DFT (LDA) predicts that ordered InSb2O4Br0.5Cl0.5 in I4/mmm (remark: doubtful: it includes the strain energy of another functional's geometry) has a mixing enthalpy with respect to P4/mmm InSb2O4Br and P4/mmm InSb2O4Cl of 2.038 meV atom⁻¹.